## N substituting for O near the a-HfO2/a-In3GaZn2O8 interface, distance from interface 1 into the amorphous In3GaZn2O8: 0.5 Å
HISS results
remark: one site in one model; shallow levels aren't counted; includes a wider rearrangement of the stack; a more oxidized form may be more stable
stable defect charge at EF − EV = 0, with EV that of a-In3GaZn2O8: 5 e
stable charge state at the CBM of amorphous In3GaZn2O8: -1 e